Sr8Bi5S (I-4) | r2SCAN+rVV10 | states at the Fermi level per eV per atom of its element (Sr 4d) 0.23 | states at the Fermi level per eV per atom of its element (Bi 6s) 0.004 | states at the Fermi level per eV per atom of its element (Bi 6p) 1.00 | states at the Fermi level per eV per atom of its element (S 3p) 0.048
PdZn5 (Pmmn) | r²SCAN | theoretical band gap 0.00 eV
6H-PbI2 (P3m1) | r2SCAN+rVV10 shifted to the HSE06 gap | onset of direct absorption at 1 per μm 3.26 eV | theoretical onset above band gap 0.32 eV | onset of direct absorption at 10 per μm 3.71 eV | direct absorption at 589 nm 0.00 per μm | efficiency of an ideal solar cell 0.5 μm thick by direct absorption 3.0 %
CaNi2(PO4)2 (C2/c) | r2SCAN+U | energy of formation -2.40 eV/atom
CaPd2Ga2 (P4/nmm) | r²SCAN (remark: metallic, and in good metals electrons carry most of the heat) | bulk over shear modulus 4.72 | longitudinal sound speed 4.16 km/s | transverse sound speed 1.69 km/s | mean sound speed 1.91 km/s | Debye temperature 215 K | minimum lattice thermal conductivity 0.60 W/(m K)
AcH2Br (P-3m1) | r2SCAN+rVV10 shifted to the HSE06 gap | refractive index at 589 nm (across c) 2.14 | refractive index at 589 nm (along c) 2.08
Na2LiInI6 (R3) | r2SCAN+rVV10 | mean Bader charge (Na) 0.86 e | mean Bader charge (Li) 0.91 e | mean Bader charge (In) 1.24 e | mean Bader charge (I) -0.64 e
RbKPtSe2 (Imm2) | r2SCAN+rVV10 | energy of formation -1.05 eV/atom
ScCoAl3 (Pnma) | r²SCAN | unscreened plasma energy of free electrons 3.16 eV | least unscreened plasma energy over polarisations 2.21 eV | lowest plasmon 16.10 eV | sunlight absorbed by an opaque piece 44 % | daylight through a 10 nm film 26 % | width of hyperbolic range 0.00 eV
Ba6Ge2NF (P2_1/c) | r2SCAN+rVV10 | mean electron mass 0.63 m_e
Sc2Br2Cl (C2/m) | r2SCAN+rVV10 | field gradient Vzz (Cl) 2.26 ×10²¹ V/m² | field gradient's asymmetry (Cl) 0.80 | quadrupole coupling size (Cl) 4.47 MHz | highest NQR line (Cl) 2.46 MHz
SrZrN2 (I41/amd) | r²SCAN | electrons per atom (filled shells, Zr 4d) 2.1 | band centre from the valence band top (filled shells, Zr 4d) -2.38 eV | electrons per atom (filled shells, N 2p) 4.4 | band centre from the valence band top (filled shells, N 2p) -1.85 eV